Calculated properties

Task: estimate the DFT-HSE06 result for Ge on Zr's site next to Sc on Zr's site in monoclinic ZrO2 (P21/c) (charge 0, spin 1/2, about C1 symmetry, nucleus: Zr with 7 O at 2.04 to 2.33 Å, 2.17 Å from the atom with the most spin) (remark: a lower, rearranged state exists; the isotropic part lacks core polarization).
Answer: axial hyperfine parameter b of ⁹¹Zr (defined by A∥ = a + 2b) -0.74 MHz